Calculated properties

[r2SCAN+rVV10] TiOF2·2H2O [P21]: volume per atom = 8.3 Å3/atom